* GaN, Mn_Ga–V_N pair, in its lowest form at each charge: DFT-r2SCAN (remark: not checked against measurements) transition level above valence band (+1/0) 0.61 eV, pressure coefficient of the transition level's height above the valence band (+1/0) -2 meV/GPa, pressure coefficient of the transition level's depth below the conduction band (+1/0) 37 meV/GPa
* ScAl7N8 in Cm, Nb_Sc defect, an ordered alloy: r²SCAN with HSE06 band edges (remark: less sure for a partly filled d or f shell; the host's gap may be too narrow) transition level above valence band (+2/+1) 3.18 eV, transition level below conduction band (+2/+1) 2.17 eV, transition level above valence band (+1/0) 3.89 eV, transition level below conduction band (+1/0) 1.46 eV, transition level above valence band (0/-1) 5.16 eV, transition level below conduction band (0/-1) 0.19 eV
* HfO2 in Pca21, Ti_Hf–H_i pair, in its lowest form at each charge: DD-r²SCAN (remark: not checked against measurements) transition level above valence band (+1/0) 3.69 eV, pressure coefficient of the transition level's height above the valence band (+1/0) 19 meV/GPa, pressure coefficient of the transition level's depth below the conduction band (+1/0) -8 meV/GPa
* Mg3CdTe4 in P-43m, Ru_i defect, an ordered alloy: DD-RSH-CAM (remark: a lower state may be missing; spin-orbit coupling matters here, and is left out; less sure for a partly filled d or f shell; a charge may not be stable; this method missed its lab check) transition level above valence band (+3/+2) 0.11 eV, transition level below conduction band (+3/+2) 3.25 eV, transition level above valence band (+2/+1) 0.17 eV, transition level below conduction band (+2/+1) 3.18 eV, transition level above valence band (0/-1) 3.31 eV, transition level below conduction band (0/-1) 0.04 eV
* hexagonal La2O3 in P-3m1, C_O defect, net spin 2 μB at charge 0 and 1 μB at charge -1: DFT-HSE06 transition level above valence band (0/-1) 3.00 eV, transition level below conduction band (0/-1) 2.24 eV
* MgO, Au_Mg defect, net spin 2 μB at charge +1 and 1 μB at charge 0: DFT-r2SCAN (remark: the spin is unsure; this method missed its lab check) transition level above valence band (+1/0) 1.82 eV, transition level below conduction band (+1/0) 3.87 eV
* zinc-blende ZnS in F-43m, S on Zn's site, in its lowest form at each charge: DFT-HSE06 (remark: not checked against measurements) transition level above valence band (+1/0) 0.74 eV, pressure coefficient of the transition level's height above the valence band (+1/0) -36 meV/GPa, pressure coefficient of the transition level's depth below the conduction band (+1/0) 99 meV/GPa
* cubic Sc2O3 in Ia-3, Br_O defect: DD-RSH-CAM (remark: an unsure finite-size correction; the carriers may be the host's own; a charge may not be stable; the host's gap may be too wide; this method missed its lab check) transition level above valence band (+5/+4) 1.19 eV, transition level below conduction band (+5/+4) 6.09 eV
* ZrO2 in Pca21, Si_i defect: r²SCAN with HSE06 band edges (remark: a lower state may be missing; the host's gap may be too narrow; the guest may have taken a host atom's site) transition level above valence band (0/-4) 4.80 eV, transition level below conduction band (0/-4) 0.70 eV
* HfZrO4 in Cmmm, Ca_Hf defect: DFT-HSE06 (remark: the host's gap may be too narrow) transition level above valence band (+1/-2) 0.68 eV, transition level below conduction band (+1/-2) 4.68 eV
* 4H-SiC, As_Si–P_C pair, on the hexagonal site of C and the quasi-cubic site of Si, net spin 0 μB at charge +2 and 1 μB at charge +1, in a metastable form at charge +2: DD-r²SCAN (remark: the same atoms are lower as another defect; one charge is never the lowest (negative U); the pair isn't bound at some charges) transition level above valence band (+2/+1) 2.64 eV, transition level below conduction band (+2/+1) 0.86 eV
* rhombohedral BaTiO3 in R3m, Ru_Ba defect: DD-RSH-CAM (remark: not converged with the cell's size; less sure for a partly filled d or f shell) transition level above valence band (0/-1) 3.91 eV, transition level below conduction band (0/-1) 1.28 eV